Calculations on a free-standing (010) film of 6 cation layers cut from non-polar orthorhombic (Pbcn) HfO2 (indexed on a 4.9 × 5.7 × 5.2 Å cell, with 2 H2O taken up on each face per 25 Å² cell) with one-shot HSE06 on r2SCAN+rVV10 orbitals and geometries (remark: not checked against measurements; it may have no barrier to the lower form; only metastable) yield an energy with respect to the bulk monoclinic (P21/c) phase and isolated H2O at 0 K of 57.7 meV per cation.
With r2SCAN ΔSCF, we obtain for an O atom (neighbours Zn at 1.91 Å (which has 4 O), Zn at 2.05 Å (5 O), In at 2.16 Å (5 O), In at 2.42 Å (5 O); 2.99 Å from the defect) at an O vacancy holding two H (charge 0; as two H on metals; the missing O was bonded to 2 In and 2 Zn; nearest metals Zn at 1.8 Å, In at 2.2 Å, In at 2.4 Å, Zn at 2.6 Å and Ga at 3.3 Å) in amorphous In-Ga-Zn-O (In:Ga:Zn = 1:1:2) (remark: not checked against measurements; a learned potential made the glass) an O 1s core-level shift (CLS) from the mean O binding energy in the pristine film of -0.65 eV.
With ωB97X-D3(BJ), we obtain for gaseous RhH(OH)Cl3 (remark: a species has a lower, rearranged form) a net dipole moment of 1.09 D.
With RPBE//r2SCAN+rVV10, we obtain for the ligand transfer F* + CF3COOH → CF3COO* + HF, which hands CF3COO to a top Li atom (originally bonded to 5 F) on LiF (100) (1.18 nm² slab cell) (remark: not checked against measurements) an adsorption energy E_ads prior to reaction, with negative values for exothermic adsorption of -0.21 eV.
Calculations on a Zn atom (neighbours O at 1.95, 1.99 and 2.07 Å; H at 1.62 Å; nearest metal Zn at 2.95 Å; 1.62 Å from the defect) at an O vacancy holding two H (charge 0; as two H on metals; the missing O was bonded to 2 In and 2 Zn; nearest metals Zn at 1.9 Å, In at 2.4 Å, Zn at 2.6 Å, In at 2.8 Å and Zn at 3.0 Å) in amorphous In-Zn oxide (In:Zn = 1:2) with LAK on r2SCAN geometries (remark: such values missed their lab check; a learned potential made the glass) yield a ⁶⁷Zn NQCC (C_Q) of 19.0 MHz and a quadrupole asymmetry parameter η of 0.67.
With BEEF-vdW on rescaled rev-vdW-DF2 geometries, we obtain for subsurface interstitial N under the Al-terminated Al3Ta(110) surface (1.4 N atoms/nm², most stable site 2.15 to 5 Å deep) (remark: the same calculation in rev-vdW-DF2 missed its lab check on pure metals) a formation energy of absorbed N from gas-phase NH3 with 3/2 H2(g) as by-product (negative means exothermic) of 1.45 eV and an E − E(N on surface) of 1.37 eV.
With r2SCAN, we obtain for Mn substituting for Si at the coincidence interface of tetragonal MoSi2(110) with Ta-terminated WC-type TaN(0001) (most stable site, one solute atom per 0.71 nm², matched at 4:9 surface cells, rotated by 0.1°, TaN strained by 2.8% and 2.5%) (remark: an idealized interface, with no sites tried inside the TaN) a shortest Mn–Si interatomic distance involving the solute of 2.47 Å, a shortest Mn–Mo interatomic distance involving the solute of 2.70 Å, a shortest Mn–Ta interatomic distance involving the solute of 2.71 Å, a Bader charge of the manganese solute of 0.30 e, a Hirshfeld spin moment of the Mn solute of 3.29 μ_B and a Voronoi volume of the Mn solute of 14.4 Å3.
Calculations on a F_Sb center in tetragonal Al2SbAs [P-4m2] (chemically ordered alloy) with r2SCAN+rVV10 with HSE06 band edges (remark: a charge may not be stable) yield a q_max (stable charge states) of 2 e and a lower end of the stable charge-state range of 0.00 e.
Calculations on SiHCl3* dissociation to SiHCl2* + Cl* on the (112) face of Si-terminated tetragonal MoSi2 carrying 4.0 N(CH3)2 per nm² (slab cell with a surface area of 1.24 nm²) with RPBE//rev-vdW-DF2 (remark: not checked against measurements) yield a reaction energy with each species adsorbed separately of 0.95 eV.
Calculations on Co(CH2CHCH2)(CO)3* → Co(CO)3* + CH2CHCH2* over CoSi(100) terminated by Co and Si, I precoverage 5.1 nm⁻² (slab cell with a surface area of 1.56 nm²) with r2SCAN+rVV10//rev-vdW-DF2 (remark: the same calculation in rev-vdW-DF2 missed its lab check on clean surfaces' barriers; any barrier to entering the layer is left out; the slab's lower magnetic state isn't used) yield an apparent activation energy relative to the gas-phase reactant of 0.39 eV.
Calculations on an O atom (bonded to 2 In and 1 Ga; 2.75 Å from the defect) at an O vacancy with one H 2.9 Å away (charge -1; as H on metal; the missing O was bonded to 2 In and 2 Ga; the metals nearest to the vacant site are Zn at 0.9 Å, In at 2.2 Å, In at 2.4 Å, Ga at 2.6 Å and Zn at 3.4 Å) in amorphous In-Ga-Zn oxide (In:Ga:Zn = 2:3:1) with r2SCAN (remark: such values missed their lab check; a learned potential made the glass; metals trap two of the electrons, and in HSE06 such forms are almost never as stable as charge +1) yield a ¹⁷O QCC (C_Q) of 4.35 MHz and a quadrupole asymmetry parameter η of 0.31.
With r2SCAN, we obtain for a symmetric Σ9 (221)[1-10] tilt boundary with Co-for-Al substitution in RuAl (CsCl prototype) (boundary loaded with 3.75 solute atoms per nm²) a minimum Co–Ru separation of 2.32 Å, a minimum Co–Al separation of 2.71 Å, a Bader charge q_B of the Co impurity of -0.08 e, a grain boundary expansion relative to the clean boundary, measured along the boundary normal of -0.03 Å and a μ(Co solute) of 1.96 μ_B.
With harmonic transition-state theory on optB88-vdW//rev-vdW-DF2, we obtain for the decomposition of surface-bound CH2C(CH)CH2 to surface-bound CH2CCH and CH2 on aluminum-terminated Ni2Al3(10-11) (remark: the same calculation in rev-vdW-DF2 missed its lab check on barriers) a log10(k_f/s⁻¹) at 200 °C of -3.6, a log10(k_f/s⁻¹) at 300 °C of -0.7, a log10(k_f/s⁻¹) at 400 °C of 1.4 and a log10 of the reverse rate constant in s⁻¹ at 300 °C, per site at unit coverages of -2.6.
Calculations on O_i–Hf_Zr in baddeleyite (ZrO2) (charge -2, atom: Hf with 7 O at 2.04 to 2.33 Å, part of the defect) with r2SCAN ΔSCF (remark: such values missed their lab check, which had only other elements; the frozen core may make Hf's shifts 10 to 20% too large) yield a ΔE_B(Hf 4f) relative to Hf_Zr (q = 0) of -0.36 eV, an initial-state term of ΔE_B(Hf 4f) (reference: Hf on the Zr site, defect charge 0) of -0.33 eV and a core-hole screening contribution to the Hf 4f binding-energy shift with respect to substitutional Hf_Zr with charge 0 of -0.03 eV.
Calculations on one triplet O2 molecule in amorphous phase of Zr2Al2O7 with rev-vdW-DF2 on r2SCAN+rVV10 geometries (remark: not checked against measurements; a learned potential made the glass; the search can miss sites where the gas takes an electron or reacts; in some cells the gas is partly an ion, which semilocal DFT favours, or some of the gas's spin passes to the glass) yield a solution energy at the most stable site (relative to the free gas, negative if bound, median of 5 cells) of 0.88 eV.
With HSE06 ΔSCF on r2SCAN geometries, we obtain for an O atom (neighbours In at 2.11 Å (which has 5 O), In at 2.18 Å (5 O), In at 2.27 Å (6 O), In at 2.27 Å (6 O); 2.71 Å from the defect) at an O vacancy (charge 0; the missing O was bonded to 4 In; nearest metals In at 2.0 Å, In at 2.1 Å, In at 2.3 Å, In at 2.8 Å and In at 3.4 Å) in In2O3 (amorphous) (remark: not checked against measurements; a learned potential made the glass; the structure isn't a minimum in HSE06; it may ionize in a larger cell) an O 1s core-level shift (CLS) from the mean O binding energy in the pristine film of 0.26 eV.
With r2SCAN with half a core hole, we obtain for an O atom (of a hydroxyl; neighbours In at 2.23 Å (which has 6 O), In at 2.26 Å (5 O), In at 2.28 Å (5 O); H at 0.984 Å; 0.98 Å from the defect) at interstitial H (charge +1; as a hydroxyl; nearest metals In at 2.4 Å, In at 2.6 Å, Zn at 2.8 Å, In at 2.8 Å and In at 2.8 Å) in amorphous In-Zn-O with In:Zn = 5:1 (1 eV line broadening, absolute energy scale set by the measured peak of ZnO) (remark: such values missed their lab check; a learned potential made the glass) an oxygen K-edge XAS onset (0.25 Mb cross-section threshold) of 533.43 eV, a centroid energy of the O K-edge absorption spectrum between 528 and 548 eV of 539.79 eV, a location of the 1st of 3 maxima in the O K-edge absorption cross-section of 536.5 eV, an O K-edge XAS peak position (peak 2 of 3) of 538.7 eV and an oxygen K-edge NEXAFS peak position (3rd peak out of 3) of 540.3 eV.
With HSE06 on r2SCAN geometries, we obtain for BAs (F-43m) with C on 6.25% of the B sites (2.3×10²¹ cm⁻³) (periodic array of neutral dopants, at the undoped r2SCAN lattice, no spin-orbit coupling) (remark: not checked against measurements) a Fermi level position above the CBM (pristine host, same electron density, compensating jellium) of 0.459 eV.
Calculations on polar orthorhombic (Pca21) HfO2 with Gd on 6.25% of the cation sites and compensating vacancies on 1.56% of the O sites (clamped to the polar phase's (001) plane at -2% biaxial strain, in its own lowest orientation, one quasi-random Hf30Gd2O63 cell) with PBEsol (remark: not checked against measurements) yield a minimum pseudocubic lattice parameter of 4.935 Å, an intermediate pseudocubic lattice parameter of 5.142 Å and a longest pseudocubic lattice parameter of 5.268 Å.
Calculations on H_i–Hf_Al in corundum (Al2O3) (charge +1, spin 1/2, about C1 symmetry, nucleus: Hf with 1 H at 1.92 Å and 6 O at 1.99 to 2.11 Å, part of the defect, 1.92 Å from the atom with the most spin) with DD-PBE0 on HSE06 geometries (remark: this charge is never the stable one; the isotropic part lacks core polarization) yield a Hf-177 isotropic HFCC of 55.6 MHz and an axial part (A∥ − A_iso)/2 of the ¹⁷⁷Hf hyperfine tensor of 15.7 MHz.
With rev-vdW-DF2, we obtain for Ru_3 supported on Si(100)(2×1)-H, two H per dimer (one on each dimer atom) (lowest-energy configuration found, surface reaction allowed) (remark: the same calculation in r2SCAN+rVV10 missed its lab check; an atom lies within the surface; the lowest form lies wholly beneath the top layer; it reacts with the surface, and a lower structure may well be missing) a binding energy per atom relative to isolated adatoms (positive = bound) of 0.62 eV.
With harmonic transition-state theory on r2SCAN+rVV10//rev-vdW-DF2, we obtain for the surface reaction Ir(CH2CHCH2)3(ads) → Ir(CH2CHCH2)2(ads) + CH2CHCH2(ads) on Ir(111) at an initial CH2CHCH2 coverage of 3.1 nm⁻² (slab cell with a surface area of 1.61 nm²) (remark: the same calculation in rev-vdW-DF2 missed its lab check on clean surfaces' barriers; may be too fast, as any rise to the separated fragments isn't counted) a log10(k_f/s⁻¹) at 200 °C of 7.5, a log10(k_f/s⁻¹) at 300 °C of 8.6 and a log10(k_f/s⁻¹) at 400 °C of 9.4.
With r2SCAN on HSE06 geometries, we obtain for a Rh_Ga center in beta-Ga2O3 (charge +1, spin 1/2, on the Ga site with 6 O at a mean 2.00 Å, about Cs symmetry, nucleus: Ga with 4 O at 1.82 to 1.90 Å, 3.34 Å from the atom with the most spin) (remark: the isotropic part lacks core polarization; in a test radical the isotropic part was over 25% off the all-electron value) an A_iso(⁶⁹Ga) of 19.3 MHz and a Ga-69 dipolar hyperfine constant A_dip (A∥ = A_iso + 2A_dip) of 2.84 MHz.
With PBEsol on rescaled r2SCAN geometries, we obtain for the P–vacancy complex in cubic Ta [Im-3m] (P coordination: 14 Ta, incl. E_f(vacancy), P source: PH3, H2 released) (remark: not checked against measurements) a solution energy without ZPE correction of -0.58 eV and a solution energy with zero-point vibrational energy (ZPVE) evaluated at the r2SCAN level of -0.78 eV.